First-principles data

When a (10-10)-oriented surface of hafnium gallium nitride Hf2GaN (P63/mmc) (5.5 Å slab) is calculated with r2SCAN, the average nearest-neighbor distance is 2.325 Å, the film thickness (nucleus to nucleus) is 5.503 Å and the minimum interatomic distance is 2.159 Å.
When a (110)-oriented surface of TaNb2Mo3 intermetallic (P4/mmm) (9.0 Å slab) is calculated with r2SCAN, the average nearest-neighbor distance is 2.721 Å, the film thickness (nucleus to nucleus) is 6.725 Å and the minimum interatomic distance is 2.700 Å.